YRu2Si2 (I4/mmm) by phonons alone in r2SCAN, at 300 K -> electron mean free path λ at 300 K (r2SCAN) 9.1 nm
Sr2RhH2 (I4/mmm) by phonons alone in r2SCAN, at 300 K -> electron mean free path λ at 300 K (r2SCAN) 10.4 nm
CaRh2B2 (Fddd) by phonons alone in r2SCAN, at 300 K -> electron mean free path λ at 300 K (r2SCAN) 11.6 nm
Ni5InP (P4/mmm) by phonons alone in r2SCAN, at 300 K -> electron mean free path λ at 300 K (r2SCAN) 24.6 nm
Mg2Pt4Si (I4/mmm) by phonons alone in r2SCAN, at 300 K -> electron mean free path λ at 300 K (r2SCAN) 21.8 nm
NaMg2Pd2Pt (P4/mmm) by phonons alone in r2SCAN, at 300 K -> electron mean free path λ at 300 K (r2SCAN) 38.2 nm
RaAl4 (I4/mmm) by phonons alone in r2SCAN, at 300 K -> electron mean free path λ at 300 K (r2SCAN) 12.0 nm
Os2AgAu2Al3 (P4mm) by phonons alone in r2SCAN, at 300 K -> electron mean free path λ at 300 K (r2SCAN) 12.9 nm